* reaction Co(tmeda)Cl2* → Co(tmeda)Cl* + Cl* on Si-terminated CoSi2(111) precovered with 16.1 Si per nm², 1.49 nm² cell, tmeda: tetramethylethylenediamine: optB88-vdW//rev-vdW-DF2 (remark: the same calculation in rev-vdW-DF2 missed its lab check on clean surfaces' barriers; no saddle, as the path falls straight to the products; a reactant or product has no intact minimum) energy of the proposed path's top relative to the gas-phase reactant -2.15 eV
* sapphire (Al2O3), La replacing Al adjacent to Zr replacing Al (LaAl–ZrAl), charge 0, spin 1/2, about C3 symmetry, nucleus: O with 3 Al at 1.81 to 1.94 Å and 1 La at 2.15 Å, 4.06 Å from the atom with the most spin, mean of 3 alike: HSE06 isotropic ¹⁷O hyperfine coupling a -2.22 MHz, axial ¹⁷O hyperfine coupling b (A∥ = a + 2b) -0.59 MHz, quadrupole coupling eQVzz/h of ¹⁷O 3.82 MHz, field-gradient asymmetry η 0.64, net spin on the atom (in its Voronoi cell) 0.004 electrons, net p spin on the atom (in its PAW sphere) 0.001 electrons
* InN, Fe interstitial (Fe_i), 1 × 10^20 defects per cm^3, each with charge +2 and 4 unpaired electrons, no scattering by free carriers, mean over crystal directions: HSE06 (partly with r2SCAN force constants) + T-matrix and Boltzmann transport (remark: the same calculation in r2SCAN missed its lab check on dopants that give free carriers; the defect's scattering is probably a little low; leaves out scattering by the defect's spin or reorientation) lattice thermal conductivity at 300 K (with only the defect's force-constant change, as if it had no mass) 58.8 W/(m K)
* alpha-Ga2O3 (space group R-3c, #167), Si replacing O (SiO): DD-RSH-CAM (remark: the host's gap may be too wide) transition level below conduction band (+4/+2) 1.04 eV
* α-cristobalite SiO2(101) with 4.9 single silanols per nm², surface O atom (bonded to Si, and to Mn of the adsorbate; 0.4 Å below the adsorbate-free surface's top heavy atom) beside the adsorbed product of the step O-Mn(EtCp)* + H2O → O-Mn(OH)* + EtCpH (earlier: Mn(EtCp)2 binds at O-H and loses EtCp as EtCpH), coverage 0.61 per nm²: PBEsol ΔSCF on r2SCAN+rVV10 geometries (remark: its lab check passed, but had no case like this; the product may have lower forms) core-level O 1s binding energy (from the vacuum level of the adsorbate-free surface, calibrated to one measured line) 536.66 eV, core-level O 1s binding-energy shift (relative to the substrate's own line) -1.28 eV
* Ti2AlN (space group P63/mmc), interstitial Au: r²SCAN Bader charge of Au -3.15 e, magnetic moment of Au 0 μB, relaxation volume 17.0 Å³, shortest Au-Al distance 2.30 Å, shortest Au-Ti distance 2.82 Å
* reaction 6 Al(C2H5)3(g) + 1/2 [ScI3]2(g) → Al3Sc(s) + 3 Al(C2H5)2I(g) + 6 C2H4(g) + 6 C2H6(g): RPBE//rev-vdW-DF2 (remark: this method missed its lab check, putting depositions too far uphill) electronic reaction energy -0.51 eV, reaction free energy with each gas at 1 bar (200 °C) -5.69 eV, reaction free energy with each gas at 1 bar (300 °C) -6.71 eV, reaction free energy with each gas at 1 bar (400 °C) -7.69 eV
* W-site Al paired with a neighbouring S vacancy in free-standing ML 2H-WS2: dielectric-dependent range-separated hybrid r2SCAN (remark: a charge is only barely stable; such values missed their lab check) transition level above valence band (-1/-2) 2.78 eV, transition level below conduction band (-1/-2) 0.15 eV, transition level relative to the vacuum level (-1/-2) -3.65 eV
* entrance-channel complex of the gas-phase W(NH2)2Cl4 + NH3 → W(NH2)3Cl3 + HCl protolysis, total electron spin 0: PW6B95-D3(BJ)//ωB97X-D3(BJ) (remark: not checked against measurements) enthalpy at 298 K relative to the separated reactants -56.0 kJ/mol
* SrF2(111), reaction Sr(CF3COO)* + F* → Sr vacancy + SrF(CF3COO)(g) at a top Sr atom (originally bonded to 7 F), 1.29 nm² cell: ωB97M-V//r2SCAN+rVV10 (remark: not checked against measurements) desorption energy of the etch product 6.41 eV
* In-Zn-O in the amorphous phase (In:Zn at. ratio 1:2), Zn atom (bonded to 4 O; 3.42 Å from the defect) (the higher in coupling of 2 such) at an O vacancy holding one H (charge -1; as H on metal; the missing O was bonded to 4 Zn; nearest metals Zn at 1.8 Å, Zn at 1.8 Å, Zn at 2.0 Å, Zn at 2.1 Å and Zn at 2.9 Å): LAK on r2SCAN geometries (remark: such values missed their lab check; a learned potential made the glass; it may ionize in a larger cell; metals trap two of the electrons, and in HSE06 such forms are almost never as stable as charge +1) quadrupole coupling C_Q of ⁶⁷Zn 19.1 MHz
* AlN, Zr replacing Al adjacent to a N vacancy (ZrAl–VN), charge -1, spin 1/2, about Cs symmetry, nucleus: N with 4 Al at 1.85 to 1.94 Å, 3.71 Å from the atom with the most spin, mean of 2 alike: r2SCAN on HSE06 geometries quadrupole coupling eQVzz/h of ¹⁴N -0.12 MHz, net spin on the atom (in its Voronoi cell) 0.008 electrons
* Si(100)-(2×1), with one F on each dimer atom, one impact of a neutral 5 eV H atom, incident along the normal, aimed at a point 0.1 Å from the highest Si atom, on a line that passes 0.59 Å from F 1.5 Å above the top and 0.10 Å from Si at the top, slab at 0 K, depths below the host's highest atom, negative above it: r2SCAN molecular dynamics (remark: one trajectory, not a mean) depth of the projectile (at 13.9 fs) -1.14 Å, depth of the projectile (at 16.7 fs) -0.80 Å, depth of the projectile (at 30.9 fs) -1.19 Å, depth of the projectile (at 47.2 fs) -0.76 Å, depth of the projectile (at 66.8 fs) -1.42 Å, depth of the projectile (at 86.2 fs) -3.02 Å
* a-HfO2/a-InGaZnO4 stack, O atom (bonded to 1 H at 0.97 Å and 3 Hf at 2.21 to 2.41 Å; bonded to the added H; 2.9 Å into the amorphous HfO2 from the interface) at interstitial H (charge +1; 3.3 Å into the amorphous HfO2 from the interface) in a stack: r2SCAN ΔSCF on HSE06 geometries (remark: atoms' shifts narrowly missed their lab check; one small model of the interface) core-level O 1s binding-energy shift (relative to the mean line inside the amorphous HfO2 without the defect) 2.53 eV
* antipolar Pbca phase of Hf0.5Zr0.5O2 with 3.12% cation-site Sc and 1.56% anion-site F substitution, no applied stress, one SQS realization with cell contents Zr16Hf15ScO63F: LDA (remark: not checked against measurements) shortest edge of the pseudocubic cell 4.968 Å, middle edge of the pseudocubic cell 5.019 Å, longest edge of the pseudocubic cell 5.192 Å
* In-Ga-O in the amorphous phase (In:Ga at. ratio 1:5), O atom (bonded to 3 Ga; 2.35 Å from the defect) at interstitial H (charge -1; as a hydroxyl; nearest metals Ga at 2.6 Å, Ga at 2.7 Å, Ga at 2.8 Å, Ga at 2.9 Å and Ga at 3.0 Å): LAK on r2SCAN geometries (remark: such values missed their lab check; a learned potential made the glass; metals trap two of the electrons, and in HSE06 such forms are almost never as stable as charge +1; includes a lasting rearrangement of the glass) quadrupole coupling C_Q of ¹⁷O 3.59 MHz